Simulation summary

Crystal  Space group  System  Theory  Remark  Result
tetragonal Pb4SSe2Te  #115  -  PET-OMat-S (machine-learned potential)  without LO-TO splitting  highest phonon wavenumber at q = 0 (without LO–TO splitting) 196 cm-1
kesterite copper zinc tin sulfide  -  biaxially strained by -2.4% in the (001) plane  r2SCAN  -  theoretical minimum direct band gap 0.529 eV
orthorhombic Ga2In3MgO8  #44  -  r2SCAN  -  E_f -1.95 eV per atom
orthorhombic Au3Ca2Si  #25  -  LAK  -  density of electronic states g(E) within roughly 0.2 eV on either side of the Fermi level 0.327 states/eV per atom
Mg4Cd2TeSe5  P1  +2% uniaxial strain along [001]  PBEsol  -  static relative permittivity 8.5
rhombohedral Au2Ba3PtSb3  #155  lattice parameters set to Ba3PtAu2As3 values  HSE06  -  density of electronic states g(E) within roughly 0.2 eV on either side of the Fermi level 0.151 states/eV per atom
tetragonal Ga2GeIn  #123  -  WC  doubtful  density of electronic states g(E) within roughly 0.2 eV on either side of the Fermi level 0.373 states/eV per atom; average Fermi velocity 11.93 10⁵ m/s
orthorhombic Br2Cl2Li2Zn  #35  -  PET-OMAD-S+D3(BJ) (machine-learned potential)  -  GH 8.04 GPa; Young's modulus (Voigt–Reuss–Hill average) 21.31 GPa; maximum phonon frequency at Γ (simulation cell) 398.8 cm-1; Li2ZnBr4–Li2ZnCl4 mixing energy (P-42m endmembers as reference) 0.267 meV atom⁻¹; isotropic Poisson ratio (VRH) 0.326; polycrystalline P-wave velocity 3.107 km s⁻¹
tetragonal Pd7Zn  #139  -  r2SCAN  -  V/N 14.7 Å³/atom
orthorhombic Se2TeY2  #71  -  PET-OMAD-S+D3(BJ) (machine-learned potential)  -  GH 24.67 GPa; Young's modulus (Voigt–Reuss–Hill average) 61.18 GPa; isotropic Poisson ratio (VRH) 0.240; polycrystalline P-wave velocity 3.687 km s⁻¹; speed of sound (shear waves, polycrystal) 2.157 km s⁻¹; ΘD (elastic) 231.7 K
Tl2PtF6  Fm-3m  -  r2SCAN  -  V/N 17.3 Å³/atom
triclinic Al4BrClI2Se4  #1  -  PBEsol+D3  -  theoretical Eg 1.71 eV
Cu3PS4  Pmn21  -1.5% biaxial strain in the (010) plane  r2SCAN  -  static relative permittivity 9.9
monoclinic Bi2CaO3S  #8  -  SevenNet-0 (machine-learned potential)  -  maximum phonon frequency at Γ (simulation cell) 447.9 cm-1
Cd5SeTe4  R3m  -  PET-OMat-S (machine-learned potential)  without LO-TO splitting  highest phonon wavenumber at q = 0 (without LO–TO splitting) 172 cm-1
hexagonal Sc2SeTe  #194  -  r2SCAN  -  density of electronic states g(E) within roughly 0.2 eV on either side of the Fermi level 0.580 states/eV per atom
triclinic Ag2HgS2SeSnTe  #1  -  HSE06  -  effective mass of electrons 0.09 mₑ
tetragonal Mo4Nb3Ta  #123  -  LDA  -  density of electronic states g(E) within roughly 0.2 eV on either side of the Fermi level 0.565 states/eV per atom
CdI2-type tin(IV) selenide  -  -  LDA  -  lowest optical-branch frequency at the BZ center (negative for an imaginary mode) 128.8 cm-1
Na7NbO6  R3  -  r²SCAN+D3(BJ)-ATM  without LO-TO splitting  highest phonon wavenumber at q = 0 (without LO–TO splitting) 666 cm-1
tetragonal silver monofluoride (AgF)  #139  -  rVV10  without LO-TO splitting  highest phonon wavenumber at q = 0 (without LO–TO splitting) 242 cm-1
Ba2PdPtH8  C2/m  -  r2SCAN  -  lattice constant a 8.693 Å; lattice parameter b 5.098 Å; c 8.698 Å; calculated density 5.659 g/cm^3; average nearest-neighbour interatomic distance 1.837 Å; lattice angle β of the conventional cell 117.2 °
cubic CaF6NaRb2  #225  at 9 GPa  r2SCAN  -  V/N 14.8 Å³/atom
monoclinic HfN6Y4Zr  #12  -3.6% biaxial (001) strain at constant perpendicular cell length  TM  -  density of electronic states g(E) within roughly 0.4 eV on either side of the Fermi level 0.179 states/eV per atom
trigonal LaMgNi2P2  #164  -  LDA  -  V/N 15.2 Å³/atom
orthorhombic lanthanum lutetium oxide  -  -  MACE-MPA-0 (machine-learned potential)  -  V/N 14.6 Å³/atom
tetragonal SScZr  #129  -  r2SCAN  -  lattice constant a 3.629 Å; calculated density 4.596 g/cm^3; average nearest-neighbour interatomic distance 2.576 Å
rhombohedral Cd3Mg2S4Se  #160  -  MACE-MPA-0 (machine-learned potential)  -  lowest optical-branch frequency at the BZ center (negative for an imaginary mode) 25.28 cm-1
orthorhombic C2N2V3Zr  #47  -  WC  -  density of electronic states g(E) within roughly 0.2 eV on either side of the Fermi level 0.588 states/eV per atom
tetragonal ClF5Sn2  #107  -  PBEsol  -  calculated density 3.443 g/cm^3; average nearest-neighbour interatomic distance 2.088 Å; lattice constant a 6.067 Å; c 9.641 Å; Sn-site bond length averaged over the 5 nearest neighbours 2.173 Å
rhombohedral Ca2CdO6Te  #146  -  PET-OMat-S (machine-learned potential)  -  V/N 13.8 Å³/atom
orthorhombic AlCaGaTe4  #40  -  HSE06  doubtful: it includes the strain energy of another functional's geometry  CaAl2Te4–CaGa2Te4 mixing energy (Cccm endmembers as reference) 1.016 meV atom⁻¹